Simulation summary

gas-phase protonolysis TS for Rh(CH₂CHCH₂)₃ + CH₃CH₂OH → Rh(CH₂CHCH₂)₂(CH₃CH₂O) + CH₃CHCH₂, on the S = 0 spin surface | ωB97X-D3(BJ) | H-C distance (forming bond) 1.34 Å | H-C Mayer bond order (forming bond) 0.58